Calculated properties

* bulk InF3 (R-3c), etch reaction InF3(s) + 3 CH4(g) → In(CH3)3(g) + 3 HF(g): rev-vdW-DF2//r²SCAN+rVV10 (remark: only r2SCAN+rVV10 has a lab check's verdict) energy of the overall reaction per atom removed 5.47 eV
* a-GaZnO (Ga:Zn = 2:1), O atom (neighbours Ga at 1.80 Å (which has 4 O), Zn at 1.86 Å (3 O), Zn at 1.91 Å (4 O); 2.9 Å from the defect) at interstitial H (charge 0; as H on metal; nearest metals Zn at 1.7 Å, Zn at 2.8 Å, Ga at 3.2 Å, Ga at 3.3 Å and Ga at 3.4 Å): HSE06 on r²SCAN geometries (remark: a learned potential made the glass; this form is never the stable one in HSE06) s-channel spin population in the atom's projector augmented-wave sphere 0.001 electrons, on-site p spin magnetisation within the PAW radius 0.038 electrons
* Ag at the Σ9 (111)/(-1-15)[1-10] asymmetric tilt grain boundary in fcc Cu, substitutional at Cu site, 3.01 solute atoms/nm²: PBEsol + Landauer transport (remark: the same calculation in r2SCAN missed its lab check on pure metals' clean boundaries; a lower structure may exist; may not be converged) increase in resistance-area product over the clean boundary 0.013 fΩ m², specific resistance (resistance × area) 0.156 fΩ m², ⟨R⟩ for electrons impinging from the (111) grain 14.2 %, ⟨R⟩ for electrons impinging from the (-1-15) grain 15.6 %, Landauer conductance divided by cross-sectional area 0.9559 ×10¹⁵ S/m²
* wurtzite Al0.75Sc0.25N with Mg on 12.5% of the cation sites and compensating vacancies on 4.17% of the N sites, zero pressure, one Al30Sc12Mg6N46 SQS: r²SCAN (remark: not checked against measurements) unit-cell parameter a 3.274 Å, c-axis lattice constant 5.018 Å
* Hf0.5Zr0.5O2 (polar orthorhombic, No. 29) doped with In and Nb on 12.5% and 12.5% of the cation sites respectively, zero stress, one Hf12Zr12In4Nb4O64 SQS supercell, best unconstrained minimum-energy path found for switching 32 f.u.: r²SCAN+rVV10 (remark: not checked against measurements) polarisation switching barrier 42.0 meV per formula unit
* polar orthorhombic ZrO2 whose cation sites are 6.25% La and 3.12% Ti, with 1.56% of the O sites vacant to compensate, zero pressure, one Zr29La2TiO63 SQS: GGA-PBEsol (remark: not checked against measurements) orientationally averaged ε_∞ 5.53
* Sr + Os system (two neutral atoms in free space), lowest potential curve found, separated-atom asymptote set to zero: scalar-relativistic LDA (remark: not checked against measurements) interaction energy at a separation of 0.8 Å 601.7 eV, interaction energy at a separation of 0.9 Å 364.4 eV, interaction energy at a separation of 1 Å 222.1 eV
* α-cristobalite SiO2(101) with 4.9 single silanols per nm², etch step (*CH2)(*O)2SiF + CH3F(g) → (*O)2SiF2 + *CH2(CH3) (CH3F breaking the Si-C back bond; CH2 in place of one of the site's O neighbours), 1.63 nm² cell: r²SCAN+rVV10 zero-point correction to the activation barrier from the adsorbed state -0.13 eV, zero-point correction to the apparent activation barrier, measured from the separated reactants -0.09 eV, zero-point energy correction to the pre-reaction adsorption energy 0.03 eV
* bare α-Al2O3(0001), ordered monolayer of the amine C12H27N (R-NH2 → RNH2*, R = dodecyl), 3.41 molecules per nm², 2 per cell: BEEF-vdW on rev-vdW-DF2 geometries (remark: not checked against measurements) ΔE_rxn per molecule (vs uncoated surface + gas, negative if favourable) -2.18 eV
* cubic rhodium silicide (P213, No. 198), 0.2 at.% Si-rich: PBEsol + transition-state theory with r²SCAN vibrations (remark: the same calculation in r2SCAN missed its lab check on diffusion in compounds; a lower path may exist) Arrhenius activation energy of the Si net-transport diffusion coefficient (not the tracer one) at 300 °C 3.44 eV, log10 of the mass-transport (non-tracer) diffusion coefficient of Si in cm²/s at 100 °C -44.3, log10 of the mass-transport (non-tracer) diffusion coefficient of Si in cm²/s at 300 °C -28.1, log10 of the mass-transport (non-tracer) diffusion coefficient of Si in cm²/s at 400 °C -23.6
* Sb cluster of 3 atoms on the Si(111) surface, each top Si site bearing a single CH3, most stable 3D or vertical isomer: r²SCAN+rVV10 shortest Sb-Sb bond length in the cluster 2.70 Å, nearest-neighbor distance to a surface H atom 3.37 Å, net Bader charge of the cluster 0.03 e, net Hirshfeld spin moment of the cluster 0.9 μ_B, energy to detach the cluster from the support with its shape held frozen (positive if bound) 0.30 eV
* amorphous Ta2O5 with 4.7 OH/nm², reaction [C2H5O]* + HfCl4 → Cl* + [C2H5O]HfCl3 at a full inhibitor layer of ethanol (bound by EtOH + OH* → C2H5O* + H2O; 4.7 per nm²), lateral cell area: 1.27 nm²: optB88-vdW//r²SCAN+rVV10 (remark: not checked against measurements; from a constrained structure, not a true saddle; one patch of a glass that a learned potential made; the products lie above the transition state; the slab has a lower form; the top may be a constrained point on the way into the layer) saddle-point energy relative to the isolated reactants -0.39 eV